[r²SCAN+D3] HfTeO5 (P-1): ΔHf = -2.23 eV/atom